[r2SCAN with HSE06 band edges] RbNdMo2O8 in Pbcn, point defect V_Rb, in the growth environment that most promotes this defect (remark: further charges may be stable): defect formation energy with E_F halfway between the VBM and CBM = 0.81 eV
[r²SCAN] n = 2 Ruddlesden–Popper Sr3Ti2O7, (001) slab, O termination above Sr: E_surf = 0.73 J m⁻²
[r²SCAN] BaSiN2 in Cmce: ΔH_f = -1.37 eV per atom
[r²SCAN] Co2GaGe2 in P-3m1, (10-10) slab, a half layer of Ga termination above CoGe: Δz of surface Ga (positive away from the slab center) = -0.06 angstrom